First-principles data

[DFT-HSE06] beta-Si3N4 in P63/m, vacancy of Si next to interstitial O (remark: the host may rearrange around v_Si–O_i(-6); v_Si–O_i(-6) may not be converged; v_Si–O_i can rearrange into a lower defect; v_Si(-4) may not be converged; v_Si can rearrange into a lower defect; the host may rearrange around O_i(-2)): binding energy (positive if they attract) (v_Si(-4) + O_i(-2) → v_Si–O_i(-6)) = -1.89 eV
[DFT-HSE06] wurtzite ZnO in P63mc, no. 186, S dopant on an O site paired with a F dopant on an O site (remark: shallow levels aren't counted): only stable charge = 1 e
[DFT-r2SCAN] ZrNi2Zn20 in Fd-3m, no. 227, single copper impurity atom (remark: it replaces Ni; with a chemical potential of -1.3 eV for the replaced atom): heat of solution from its element = -0.49 eV
[r2SCAN+rVV10] CrTi2S6 in C2/m, no. 12, (10-1) surface plane, top layer S, then S, Ti and S: work function = 5.76 eV
[DFT-r2SCAN] Ba3IrO7 in P4/mbm, (001) surface, ending in half a plane of Ba2O over 2 O: work function = 2.69 eV
[r2SCAN+rVV10] InGa2As3 in Cc, self-trapped electron (remark: no self-trapped carrier was found): trapping energy = 0.00 eV
[DFT-r2SCAN] Zn3Mn3O8 in C2/m, no. 12, (001) surface plane, top layer half a layer of Mn, then Zn: moment within spheres of topmost atoms (Mn) = 3.77 μB
[r2SCAN+rVV10 with HSE06 band edges] BaSnS3 in Pnma, no. 62, La dopant on a Ba site, at the defect's most favorable μ limit (remark: further charges may be stable): formation energy with Fermi level at valence band top (charge +1) = -1.18 eV